Computed values

r2SCAN+D3(BJ) run on Ga₅InTeSe₅ (Cm) finished: average distance d_avg from Se to the 3 nearest atoms = 2.495 Å
r2SCAN+D3(BJ) run on Ta₄Se₅S₃ (Cm) finished: average distance d_avg from Se to the 3 nearest atoms = 2.591 Å, average distance d_avg from S to the 3 nearest atoms = 2.464 Å
r2SCAN+rVV10 run on Mo₂WSTeSe₄ (Cm) finished: average distance d_avg from Se to the 3 nearest atoms = 2.535 Å, average distance d_avg from Te to the 3 nearest atoms = 2.708 Å
r2SCAN+rVV10 run on Hf2ZrSnSe8 (C2/m) finished: average distance d_avg from Se to the 3 nearest atoms = 2.691 Å